Calculated properties

## Mg2Pd3Sb (P-3m1, #164)
vdW-DF3-opt1 results
remark: doubtful: it includes the strain energy of another functional's geometry
heat of formation: -0.64 eV/atom

## Hf3AlP (Cmcm, #63)
GGA-PBEsol results
heat of formation: -0.66 eV/atom

## MgCd2Te2Se (P1, #1)
HSE06 results
heat of formation: -0.80 eV/atom

## ZrTi2SnSe8 (P2/m, #10), atomically thin sheet, 1 layer
r2SCAN+D3(BJ) results
heat of formation: -1.01 eV/atom

## TaCo2Ni (I-4m2, #119)
r²SCAN results
heat of formation: -0.17 eV/atom

## Hf3TiP4 (P3m1, #156)
r²SCAN results
heat of formation: -1.40 eV/atom

## Zr4IrPt (P4/mcc, #124)
GGA-PBEsol results
heat of formation: -0.73 eV/atom

## Th2Pd2In (P4/mbm, #127)
r²SCAN results
heat of formation: -0.86 eV/atom

## RuPtNi2Al4 (P4mm)
HSE06 results
remark: doubtful: it includes the strain energy of another functional's geometry
heat of formation: -0.89 eV/atom

## TaW5Mo (Fmm2, #42)
HSE06 results
remark: doubtful: it includes the strain energy of another functional's geometry
heat of formation: -0.03 eV/atom

## AcTlSe2 (R-3m, #166)
BEEF-vdW results
remark: doubtful: it includes the strain energy of another functional's geometry
heat of formation: -1.49 eV/atom

## rhombohedral silver fulminate (AgNCO)
LDA results
remark: doubtful: it includes the strain energy of another functional's geometry
heat of formation: 0.28 eV/atom

## Hg4Mg8Te7SSe4 (P3m1, #156)
AM05 results
remark: doubtful: it includes the strain energy of another functional's geometry
heat of formation: -0.69 eV/atom

## Hf5SSe8Te (Cm, #8)
vdW-DF2 results
remark: doubtful: it includes the strain energy of another functional's geometry
heat of formation: -1.28 eV/atom

## Sc2LiAlGa (Pmc2_1, #26)
r2SCAN+rVV10 results
heat of formation: -0.39 eV/atom

## Y3AuZn2Al2Ga (Amm2, #38)
LDA results
remark: doubtful: it includes the strain energy of another functional's geometry
heat of formation: -0.64 eV/atom

## Te2AsPS (C2/m, #12)
r2SCAN+D3(BJ) results
heat of formation: 0.04 eV/atom

## Cs2CdGeS4 (I-4, #82)
HSE06 results
heat of formation: -0.93 eV/atom

## CdHg2Se3 (Cc)
BLYP+D3 results
remark: doubtful: it includes the strain energy of another functional's geometry
heat of formation: -0.43 eV/atom

## Zr4AuAg (P4/mmm, #123)
r2SCAN+rVV10+SOC results
remark: doubtful: it includes the strain energy of another functional's geometry
heat of formation: -0.29 eV/atom

## Ga4AsP2Bi (P-42m, #111)
GGA-PBEsol results
heat of formation: -0.18 eV/atom

## PdTl2 (I4/mcm)
HSE06 results
remark: doubtful: it includes the strain energy of another functional's geometry
heat of formation: -0.26 eV/atom

## RbLiBr2 (Immm, #71)
PET-OMAD-S (machine-learned potential) results
heat of formation: -1.74 eV/atom

## SrScAgSe3 (Cmcm, #63)
r2SCAN+rVV10 results
remark: doubtful: it includes the strain energy of another functional's geometry
heat of formation: -1.61 eV/atom